Calculated properties

WAl (P4/nmm)
functional: PET-OMAD-S (machine-learned potential)
volume: 15.2 Å³/atom

NaFe2IO6 (#146)
functional: LDA+U
net moment: 0.00 μB/atom

zinc-blende ZnSe (F-43m)
functional: rMGGAC
calculated band gap: 2.70 eV
measured: band gap = 2.6 eV (300 K)

LiCu2BiS4 (#121), -1.5% biaxial strain in the (001) plane
functional: r²SCAN
strain normal to the (001) plane: 1.904 %

SrAl2P2 (R-3m)
functional: HSE06
calculated band gap: 0.64 eV

Ba2BeAs2 (#36)
functional: HSE06
energy of formation: -0.99 eV/atom

MgZnSSe (R3m), +1.5% biaxial strain in the (10-10) plane
functional: CHGNet 0.3.0 (machine-learned potential)
volume: 23.6 Å³/atom

ordered Ba0.5Sr0.25Ca0.25O (#10)
functional: r²SCAN
hole mass (harmonic mean over directions): 1.120 m_e